r2SCAN meta-GGA predicts that CrNb15O13 (No. 129) has a B_0 of 246 GPa.

r2SCAN+rVV10 gives Al2O3(CO2) (No. 194) a D_calc of 2.69 g/cm^3, an energy relative to competing phases of 245 meV/atom and a cohesive energy of 6.06 eV atom⁻¹.